Simulation summary

| crystal | space group | case | method | magnetic moment per atom [μB/atom] |
|---|---|---|---|---|
| β-oxygen (O) | - | 1 GPa | optB88-vdW | 1.00 |
| Cr$_5$NiS$_8$ | P2/m, No. 10 | - | r2SCAN meta-GGA | 1.22 |
| SrEuAu$_4$Sn$_4$ | P4mm, No. 99 | - | r2SCAN meta-GGA | 0.70 |
| KPrS$_2$ | R$\bar{3}$m, No. 166 | - | r2SCAN meta-GGA | 0.50 |
| MnNiPt$_6$ | I4/mmm, No. 139 | - | GGA-PBEsol | 0.59 |
| CeIr3B | Pm-3m | -2.4% biaxial strain in the (001) plane | r2SCAN meta-GGA | 0.04 |
| HfVBr$_6$ | P$\bar{3}$1m, No. 162 | moments aligned in the same direction | HSE06+D3(BJ) | 0.38 |
| Co$_2$Ag$_3$Cu$_3$ | Amm2, No. 38 | - | GGA-PBEsol | 0.39 |